r2SCAN+SOC run on Sr5Ga5Bi (P-6m2, #187), neutral vacancy on the Sr sublattice (V_Sr) (5-fold site), supercell size: 33 atoms finished: DOS within ~0.4 eV of EF = 0.318 states/eV per atom
PBEsol+DMFT run on Cs2NbSBr5 (I4mm, #107) finished: largest long-lived d-shell local moment in the paramagnetic state = 0.000 μB, maximum instantaneous local moment of a d shell = 1.593 μB